Simulation summary

- bare Cu(111), surface Cu atom (bonded to 9 Cu, and to Zn of the adsorbate; level with the adsorbate-free surface's top heavy atom; one of 3 alike) beside reacted ZnMe2 (split into CH3Zn (on Cu) and CH3 (on Cu)), coverage 1.14 per nm²: r²SCAN ΔSCF on r²SCAN+rVV10 geometries (remark: its lab check passed, but had no case like this; other products may be lower) core-level Cu 2p3/2 binding energy (from the Fermi level, calibrated to one measured line) 932.73 eV, core-level Cu 2p3/2 binding-energy shift (relative to the substrate's own line) -0.07 eV, initial-state part of the Cu 2p3/2 shift (relative to the substrate's own line) -0.08 eV, final-state (screening) part of the Cu 2p3/2 shift (relative to the substrate's own line) 0.01 eV
- single Ag atom on freestanding 1H-WSe$_{2}$ monolayer with two adjacent Se vacancies in the top Se layer: rev-vdW-DF2 on r²SCAN+rVV10 geometries (remark: not checked against measurements) barrier to pass through the sheet from where it lands (from above) 4.26 eV, barrier to pass through the sheet from where it lands (from below) 2.59 eV
- one Mo atom on free-standing pristine monolayer 1H-WSe2, at 2% biaxial tension: HSE06+rVV10 on r²SCAN+rVV10 geometries (remark: not checked against measurements; the top is a crossing of two electronic states; a trap on the path costs more to leave; assumes that the spin changes freely) barrier to pass through the sheet from where it lands 0.82 eV
- hydroxylated m-ZrO$_{2}$ (-111) surface, bridging OH density 4.5 nm⁻², following replacement of 1.5 OH nm⁻² by Cl, lateral cell area of 1.33 nm²: r²SCAN+rVV10 (remark: from a provisional projection) mean Cl-Zr ICOHP (added Cl bonded to 1 Zr) -3.20 eV, mean Cl-Zr bond order ICOBI (added Cl bonded to 1 Zr) 0.51
- gaseous PtCl4, name: platinum tetrachloride: r²SCAN-D4//ωB97X-D3(BJ) (remark: not checked against measurements) vertical ionization energy 10.18 eV, vertical electron affinity 4.61 eV, adiabatic electron affinity 4.71 eV, anion vertical detachment energy 4.77 eV
- OH-covered wurtzite ZnO(10-10) with 3.0 terminal OH nm⁻², 3.0 bridging OH nm⁻² and 3.0 H$_{2}$O nm⁻², band of the bend of OH bonded to three Zn (the higher in wavenumber of 2 such; 4 modes per cell), lateral cell size 1.3 nm²: rev-vdW-DF2 (remark: such values missed their lab check in r2SCAN+rVV10) harmonic wavenumber (intensity-weighted mean) 1068 cm-1
- gaseous PH2Ph: PBE0-D3(BJ) (remark: a structure keeps a stray imaginary mode) dipole moment 1.36 D, HOMO energy -7.34 eV, computed HOMO-LUMO gap 6.48 eV, zero-point energy 285.0 kJ/mol, standard entropy at 298 K 345 J/(mol K), harmonic wavenumber of the strongest infrared band 2391 cm-1
- amorphous InGaZnO4 of low density (5.53 g/cm³), Ga atom (neighbours O at 1.85, 1.88 and 1.88 Å; H at 1.55 Å; nearest metal Zn at 3.09 Å; 1.55 Å from the defect) at an O vacancy holding one H (charge -1; as H on metal; the missing O was bonded to 1 Ga and 2 Zn; nearest metals Ga at 1.6 Å, Zn at 2.4 Å, Zn at 2.8 Å, Zn at 3.3 Å and Ga at 3.3 Å): HSE06 ΔSCF on r²SCAN geometries (remark: not checked against measurements; a learned potential made the glass; metals trap two of the electrons, and in HSE06 such forms are almost never as stable as charge +1; without the cell's charged background, about 0.2 eV higher per unit of positive charge) core-level Ga 2p binding-energy shift (relative to its element's mean in the defect-free film) 0.13 eV
- amorphous In-Ga-Zn oxide (In:Ga:Zn = 1:3:6), O atom (bonded to 1 In and 3 Zn; 3.42 Å from the defect) at an O vacancy (charge +2; the missing O was bonded to 1 Ga and 3 Zn; nearest metals Zn at 1.9 Å, Zn at 2.4 Å, Ga at 2.8 Å, Zn at 3.0 Å and Zn at 3.1 Å): HSE06 on r²SCAN geometries (remark: such values missed their lab check; a learned potential made the glass) quadrupole coupling C_Q of ¹⁷O -2.29 MHz
- gaseous Ge(OEt)4, name: tetraethoxygermane: B2GP-PLYP-D3(BJ)//ωB97X-D3(BJ) (remark: not checked against measurements; the ion is at best metastable) adiabatic electron affinity -0.14 eV, anion vertical detachment energy 1.92 eV
- H-decorated 52.2° Σ75 (3 -4 0)/(2 -11 10) asymmetric GB of CsCl-structured NiAl, lowest-energy decoration found, 3.25 solute atoms per nm²: PBEsol + Landauer transport (remark: the same calculation in r2SCAN missed its lab check on pure metals' clean boundaries; may not be converged) specific resistance added to the clean boundary's 0.033 fΩ m², specific resistance 0.721 fΩ m², mean electron reflection probability (incident from the (3 -4 0) grain) 42.5 %, mean electron reflection probability (incident from the (2 -11 10) grain) 42.9 %, Landauer conductance per area 0.5922 ×10¹⁵ S/m²
- SiO$_{2}$/Si$_{0.5}$Ge$_{0.5}$(001) strained to Si, Si dangling bond (backed by two Si and one Ge, a model of the Pb1 centre) near the interface, 1.0 Å into the Si0.5Ge0.5 from interface 1, total charge +1, reaction: Si-H + H on an anion → bare Si + H2: DFT-r2SCAN (remark: one path at one site in one model; the products have a lower arrangement; a lower spin state wasn't relaxed; the same calculation in HSE06 missed its lab check) energy of the final state relative to the neutral dangling bond alone, H2 in the gas and a hole at the valence edge of Si0.5Ge0.5 0.51 eV